DFT results

r2SCAN+rVV10 gives a T-phase (P42/nmc) Hf0.5Zr0.5O2 (001) film with 2 layers of metal ions and vacuum on both sides (indices based on a 3.6 × 3.6 × 5.2 Å unit cell, Hf and Zr ordered on alternate planes, no adsorbates, symmetry fixed) (remark: not checked against measurements; keeps its phase only while its symmetry is held) a cation layer 1–2 spacing (surface layer = 1, avg. of both sides) of 2.680 Å.